DFT results

compound  space group  system  functional  remark  result  lab value
HfTi2Cr2N5  R-3m, rhombohedral  -  PET-OMat-S (machine-learned potential)  not the ground state  bulk modulus 226 GPa  -
manganese dioxide  Pnnm, orthorhombic  (001) in-plane biaxial strain of +0.5%  DFT (PBEsol)  -  lattice constant a 4.359 Å; lattice constant b 4.433 Å; lattice constant c 2.822 Å; density 5.295 g/cm³; mean distance to the nearest neighbour 1.868 Å; shortest distance from Mn to its first shell of neighbours 1.868 Å  unstrained MnO2 (pyrolusite, P42/mnm): density = 5.026 g/cm³ (given as specific gravity)
Ru2Rh2Co  R3m, rhombohedral  -  MACE-MPA-0 (machine-learned potential)  -  volume 13.6 Å³ per atom  -
SnI2O3S2  P3121, trigonal  -  HSE06+D3(BJ)  -  calculated smallest direct gap 2.076 eV  -